The (010) surface of La2Fe2Al2C [C2/m] (8.4 Å film) was studied in BEEF-vdW, where its work function equals 3.78 eV.
A (001) slab of Ta5Sb4 [I4/m] (5.3 Å thick film) was studied in r²SCAN, where its work function equals 4.51 eV.